| Crystal | Symmetry | System | Method | Remark | Result |
|---|---|---|---|---|---|
| Heusler TiCo<sub>2</sub>Sn | - | at 3 GPa | PBEsol | doubtful: the average over energy may be far from the value at the Fermi level itself, and can even change the other way | spin polarization around the Fermi energy 50.07 % |
| WMo<sub>3</sub>S<sub>8</sub> | Pmm2 | - | PET-OMat-S+D3(BJ) (machine-learned potential) | - | lowest ω<sub>opt</sub>(Γ) (< 0 if imaginary) 26.25 cm-1 |
| SnWO<sub>5</sub> | I4mm | - | vdW-DF-cx | - | calculated band-gap energy 1.76 eV |
| ScFe<sub>6</sub>Ge<sub>6</sub> | P6/mmm | +2.25% [1-100]/[11-20] shear strain | PBE | - | magnetic moment 0.83 μB/atom |